Simulation summary

## gaseous RuH(OSi(OH)(OSiH3)2)(chd)(CO)2, chd: 1,3-cyclohexadiene
ωB97X-D3(BJ) results
dipole moment: 4.52 D